DFT results

At the r²SCAN+U level, Ni2Te3O8 (space group C2/c) (remark: without scattering by spins) shows an a-axis lattice thermal conductivity κ_lat at room temperature (r2SCAN+U, phonon BTE) of 3.58 W/(m·K), a lattice thermal conductivity along the b axis at room temperature (BTE, r2SCAN+U) of 3.45 W/(m·K), a r²SCAN+U Boltzmann transport lattice thermal conductivity κ_lat along [001] at room temperature of 4.14 W/(m·K), a maximum directional κL at room temperature from the r2SCAN+U phonon Boltzmann transport equation of 4.27 W/(m·K) and an average lattice thermal conductivity of the isotopically pure crystal at room temperature (BTE, r2SCAN+U) of 3.71 W/(m·K).

At the DD-r²SCANH with spin-orbit coupling level, Ag2SiO3 (space group Cmc21) shows a calculated band gap Eg of 2.52 eV.

At the strained cells' stresses (r²SCAN+rVV10) level, rock-salt SrTe (space group Fm-3m) shows a longitudinal modulus M passed to AMSET of 68 GPa.

According to r²SCAN+rVV10, Ho4MgS7 (space group C2/m) has a crystallographic density Dx of 5.79 g/cm^3 and an energy relative to competing phases of 32 meV/atom.

At the r²SCAN+U level, Ni3Tl2F8 (space group R-3m) shows an atomic volume of 16.2 Å3/atom.

At the HSE06 level, La4Si3 (space group I-43d) (remark: without scattering by electrons; metallic, and in good metals electrons carry most of the heat; the lattice part leaves out scattering by electrons, so may be too high) shows a 300 K lattice thermal conductivity (LTC) along a from the Peierls–Boltzmann equation using HSE06 of 3.09 W/(m·K), a lattice contribution to the thermal conductivity along b at room temperature (Boltzmann transport, HSE06 hybrid functional) of 3.09 W/(m·K), a lattice thermal conductivity along the c axis at room temperature (BTE, HSE06) of 3.09 W/(m·K), an orientation-averaged phonon thermal conductivity at room temperature excluding phonon-isotope scattering (BTE with the HSE06 hybrid functional) of 3.09 W/(m·K) and a largest principal value of the lattice thermal conductivity tensor at room temperature (HSE06, phonon BTE) of 3.09 W/(m·K).

According to HSE06, 6H-TiBaO3 has a calculated band gap Eg of 3.36 eV. Measurements on TiBaO3 (P4mm) find a band gap of 3.2 eV (undoped).

At the HSE06 level, PbSrGeO4 (space group P212121) shows a calculated Eg (direct) of 4.87 eV, a bandgap calculated with spin–orbit coupling (SOC) of 4.52 eV, a crystallographic density Dx of 6.46 g/cm^3 and an energy relative to competing phases of -4 meV/atom.

At the r²SCAN level, Dy3Ga5O12 (space group Ia-3d) shows a G-modulus of 91 GPa and a modulus of elasticity in tension of 234 GPa.

At the PBEsol level, the (010) surface plane of CuPdHf4 (space group Cmmm) shows a vacuum work function of 4.47 eV.

At the r²SCAN level, Sr2ZnSbP (space group P-6m2) shows a formation energy of -0.83 eV per atom.

According to r²SCAN+rVV10, the (01-15) surface plane of Pd2Ta3 (space group R-3m) has a specific surface energy of 2.18 J/m².

At the r²SCAN level, Ni3N (space group P6322) shows a root mean square Fermi velocity of 2.49 10⁵ m/s, an ωp (E ∥ a) of 2.56 eV, an intraband plasma frequency for b-axis polarisation of 2.56 eV and a c-axis plasma frequency of 3.81 eV.

According to r²SCAN, Mg4ScLi3 (space group Im-3m) has a net magnetization of 0.11 μ_B/atom.

At the r²SCAN level, calcite-type AlBO3 shows a formation energy of -2.96 eV per atom.

According to the Bethe-Salpeter equation (on r²SCAN's bands), Sr3Ge2O7 (space group I4/mmm) has a BSE binding energy of the lowest singlet exciton of 0.352 eV, an energy of the lowest singlet exciton relative to the lowest triplet of 47.5 meV, a first bright exciton's oscillator strength in its most strongly absorbed polarisation of 1.5 per nm³, a total oscillator strength per unit volume of the lowest-energy bright exciton of 0.97 per nm³, an energy of the first non-dark singlet exciton relative to the lowest singlet of 0.000 meV and an E(first bright exciton) − E(S1) of 0.000 meV.

According to r²SCAN, CaZn2O3 (space group Cmc21) has an atomic volume of 13.3 Å3/atom.

According to HSE06, MgCN2 (space group R-3m) (temperature: 300) has a lattice thermal conductivity along the c axis at room temperature (BTE, HSE06) of 26.03 W/(m·K).

According to r²SCAN, Y2SiS (space group I41/amd) (remark: without scattering by electrons; metallic, and in good metals electrons carry most of the heat; the lattice part leaves out scattering by electrons, so may be too high) has a PBEsol Wiedemann-Franz electronic thermal conductivity κel at room temperature of 23.00 W/(m·K), a BTE-calculated LTC along the a axis at room temperature using r2SCAN of 16.22 W/(m·K), a lattice thermal conductivity along the b axis at room temperature (BTE, r2SCAN) of 16.22 W/(m·K), a κL,c(300 K) from DFT (r2SCAN) + phonon BTE of 12.17 W/(m·K), a direction-averaged phonon thermal conductivity of the isotopically pure crystal at room temperature from the Boltzmann transport equation with r2SCAN of 14.93 W/(m·K) and a lattice thermal conductivity along the most conductive direction at room temperature (BTE, r2SCAN) of 16.22 W/(m·K).

At the r²SCAN level, ScHfN (space group P3m1) shows a formation energy of -1.36 eV per atom.

At the r²SCAN level, the (100) surface of In3Se2S2 (space group C2/m) shows an IP of 5.44 eV.

At the r²SCAN level, the (104) surface of Ca3YZn4 (space group P4/mmm) shows a specific surface energy of 0.83 J/m².

At the r²SCAN level, Ga3CuHf2 (space group Cm) shows an atomic volume of 16.4 Å3/atom.

At the r²SCAN, from the optical spectrum level, Pt4Mg3Sc (space group Pmma) shows an ωp,intra of 5.96 eV.

At the PBEsol, with HSE06's band energies level, CuSi2P3 (space group Cc) shows a momentum relaxation time τm of electrons of 95 fs, an electron mobility μe along the most favorable axis, from full electron–phonon matrix elements of 850 cm2/V·s, a magnitude of the Seebeck coefficient at an electron concentration of 10¹⁸ cm⁻³ in that model of 380 μV/K, a conduction-band density-of-states mass from the HSE06 band structure of 0.65 m0 and a μ(m*_DOS/m0)^(3/2) for electrons of 230 cm2/V·s.

According to r²SCAN, the (11-20) surface plane of ZnCdSeS (space group R3m) has an IP of 6.10 eV.

At the linear response in r²SCAN level, Hf2Si (space group I4/mcm) shows an electron-phonon interaction constant λ of 0.25.

According to r²SCAN+rVV10, Al2Ba3Ge3 (space group Cmcm) has a crystallographic density Dx of 5.00 g/cm^3, an energy relative to competing phases of 19 meV/atom, a cohesion energy of 3.90 eV per atom and a DOS(EF) of 0.21 per eV per atom.

At the r²SCAN+U level, the (11-2) surface plane of TiCrLaCaO6 (space group P21) shows a specific surface energy of 1.42 J/m².

At the r²SCAN's bands fitted to HSE06's (with spin-orbit coupling) level, AlCd2CuS4 (space group I-4) (temperature: 600, bands: hse06, carriers: holes, doping: 19) shows a HSE06+SOC band gap of the bands used of 2.20 eV.

At the r²SCANh level, SnZn2S4 (space group I-4) shows a low-frequency dielectric constant of 8.6.

At the Boltzmann equation in r²SCAN+U+rVV10 level, ZrSiO3 (space group R-3) shows a wave-like tunneling fraction of the lattice thermal conductivity at room temperature from the Boltzmann transport equation with r2SCAN+U of 3.73 %, a lowest directional κL at room temperature (r2SCAN+U, phonon BTE) of 8.62 W/(m·K), a r2SCAN+U Boltzmann-transport phonon thermal conductivity anisotropy factor (highest/lowest direction) at room temperature of 1.00, a mean phonon Γ/ω at room temperature (r2SCAN+U BTE) of 1.59 % and a κl,avg (300 K, phonon BTE, r2SCAN+U) of 8.62 W/(m·K).